Computed values

## gas-phase ion-pair formation e⁻ + (CH2SiCl2)2 → C2H3Cl4Si2⁺ (SMILES Cl[Si]1(Cl)[CH][Si](Cl)(Cl)C1) (rearranged) + H⁻ + e⁻, parent molecule: 1,1,3,3-tetrachloro-1,3-disilacyclobutane
PBE0-D3(BJ)//ωB97X-D3(BJ) results
remark: not checked against measurements
minimum energy thermochemically required for the reaction at 0 K: 11.96 eV

## the gas-phase dissociative ionization e⁻ + AlCl2(NMe2) → AlCl(NMe2) + Cl⁺ + 2 e⁻
PBE0-D3(BJ)//ωB97X-D3(BJ) results
remark: not checked against measurements
minimum energy thermochemically required for the reaction at 0 K: 17.94 eV

## gas-phase electron-impact dissociative ionization VS₂ + e⁻ → S⁺ + VS + 2e⁻
CCSD(T)//ωB97X-D3(BJ) results
remark: not checked against measurements; some of this molecule's thresholds have a large triples correction; spin-contaminated
minimum energy thermochemically required for the reaction at 0 K: 14.58 eV

## electron-impact dissociative attachment of RuBr₃ gas forming RuBr₂ and Br⁻
B2GP-PLYP-D3(BJ)//ωB97X-D3(BJ) results
remark: not checked against measurements
minimum energy thermochemically required for the reaction at 0 K: -1.13 eV

## the gas-phase ion-pair formation e⁻ + ScCl3(NH3) → ScCl3⁻ + NH3⁺ + e⁻
PBE0-D3(BJ)//ωB97X-D3(BJ) results
remark: not checked against measurements
minimum energy thermochemically required for the reaction at 0 K: 9.72 eV

## gas-phase dissociative ionization e⁻ + WCl5(OiPr) → WCl4(OiPr)⁺ + Cl + 2 e⁻
B2GP-PLYP-D3(BJ)//ωB97X-D3(BJ) results
remark: not checked against measurements
minimum energy thermochemically required for the reaction at 0 K: 10.12 eV

## gas-phase dissociative electron attachment e⁻ + CoCl2(PMe3) → CoCl(PMe3) + Cl⁻
B2GP-PLYP-D3(BJ)//ωB97X-D3(BJ) results
remark: not checked against measurements
minimum energy thermochemically required for the reaction at 0 K: -0.33 eV

## Mn⁺ production in the gas phase through e⁻ + MnCl → Mn⁺ + Cl + 2e⁻
B2GP-PLYP-D3(BJ)//ωB97X-D3(BJ) results
remark: not checked against measurements
minimum energy thermochemically required for the reaction at 0 K: 10.77 eV

## gas-phase ion-pair formation e⁻ + AlCl2(dmp) → AlCl(dmp)⁺ + Cl⁻ + e⁻, dmp: 3-dimethylaminopropyl
B2GP-PLYP-D3(BJ)//ωB97X-D3(BJ) results
remark: not checked against measurements
minimum energy thermochemically required for the reaction at 0 K: 7.09 eV

## gas-phase dissociative electron attachment e⁻ + ZnMe(tBu) → Zn(tBu) + CH3⁻
PBE0-D3(BJ)//ωB97X-D3(BJ) results
remark: not checked against measurements
minimum energy thermochemically required for the reaction at 0 K: 2.91 eV

## electron-impact dissociative attachment of SFCl gas forming SCl and F⁻
r2SCAN-D4//ωB97X-D3(BJ) results
remark: not checked against measurements
minimum energy thermochemically required for the reaction at 0 K: 0.21 eV

## gas-phase dissociative electron attachment e⁻ + tBuNHNH2 → NHtBu⁻ + NH2, parent molecule: tert-butylhydrazine
PBE0-D3(BJ)//ωB97X-D3(BJ) results
remark: not checked against measurements
minimum energy thermochemically required for the reaction at 0 K: 2.02 eV

## gas-phase dissociative electron attachment e⁻ + Mo(C4H6)(CO)3 → Mo(CO)3⁻ + 1,3-C4H6, ligand: butadiene
r2SCAN-D4//ωB97X-D3(BJ) results
remark: not checked against measurements
minimum energy thermochemically required for the reaction at 0 K: 0.98 eV

## gas-phase dissociative electron attachment e⁻ + ZnMe(OtBu) → ZnMe⁻ + OtBu
r2SCAN-D4//ωB97X-D3(BJ) results
remark: not checked against measurements
minimum energy thermochemically required for the reaction at 0 K: 2.95 eV

## the gas-phase dissociative ionization e⁻ + MoF2(NH2) → MoF(NH2)⁺ + F + 2 e⁻
r2SCAN-D4//ωB97X-D3(BJ) results
remark: not checked against measurements
minimum energy thermochemically required for the reaction at 0 K: 13.16 eV

## the gas-phase dissociative electron attachment e⁻ + SiCl2(NEtMe) → SiCl2⁻ + NEtMe
B2GP-PLYP-D3(BJ)//ωB97X-D3(BJ) results
remark: not checked against measurements
minimum energy thermochemically required for the reaction at 0 K: 1.15 eV

## electron-impact dissociative attachment of FeF(CO)₂ gas forming Fe(CO)₂ and F⁻
r2SCAN-D4//ωB97X-D3(BJ) results
remark: not checked against measurements; the double hybrid and the other functionals disagree; a ground state's spin is unsure
minimum energy thermochemically required for the reaction at 0 K: 1.97 eV

## CHFCN⁻ formation by electron attachment to gas-phase CHF₂CN with loss of a neutral fluorine atom, parent molecule: difluoroacetonitrile
CCSD(T)//ωB97X-D3(BJ) results
remark: not checked against measurements
minimum energy thermochemically required for the reaction at 0 K: 3.02 eV

## H⁻ + SiH₂(OH)⁺ ion-pair channel of gas-phase SiH₃(OH) under electron impact
CCSD(T)//ωB97X-D3(BJ) results
remark: not checked against measurements
minimum energy thermochemically required for the reaction at 0 K: 10.50 eV

## gas-phase dissociative electron attachment e⁻ + OPh → Ph + O⁻, parent molecule: phenoxyl radical
B2GP-PLYP-D3(BJ)//ωB97X-D3(BJ) results
remark: not checked against measurements; spin-contaminated
minimum energy thermochemically required for the reaction at 0 K: 3.83 eV

## the gas-phase dissociative ionization e⁻ + BeMe → Be⁺ + CH3 + 2 e⁻
CCSD(T)//ωB97X-D3(BJ) results
remark: not checked against measurements
minimum energy thermochemically required for the reaction at 0 K: 11.36 eV

## electron-induced heterolysis MnO(OH) → MnO⁺ + OH⁻ in the gas phase
r2SCAN-D4//ωB97X-D3(BJ) results
remark: not checked against measurements
minimum energy thermochemically required for the reaction at 0 K: 10.78 eV

## HCHO⁺ formation from gas-phase CH₂FO (e⁻ + CH₂FO → HCHO⁺ + F + 2e⁻), parent molecule: fluoromethoxy radical
ωB97M-V//ωB97X-D3(BJ) results
remark: not checked against measurements
minimum energy thermochemically required for the reaction at 0 K: 12.65 eV

## the gas-phase dissociative electron attachment e⁻ + TaCl4(OSiH3) → TaCl3(OSiH3) + Cl⁻
PBE0-D3(BJ)//ωB97X-D3(BJ) results
remark: not checked against measurements
minimum energy thermochemically required for the reaction at 0 K: 0.35 eV